DFT-r2SCAN run on amorphous-phase InGaZnO4, O atom (bonded to 2 In and 1 Ga; 3.51 Å from the defect) at an O vacancy holding two H (charge 0; as two H on metals; the missing O was bonded to 3 In and 1 Zn; nearest metals In at 1.8 Å, Zn at 2.0 Å, In at 2.2 Å, In at 2.6 Å and Ga at 3.5 Å) (remark: not checked against measurements; a learned potential made the glass; includes a lasting rearrangement of the glass; with the core hole its sign may differ) finished: O 1s XPS binding energy shift (initial-state approximation) referenced to the mean of all O sites in the defect-free film = -0.33 eV, O 1s binding energy shift without final-state effects, relative to the same atom in the absence of the defect = -0.23 eV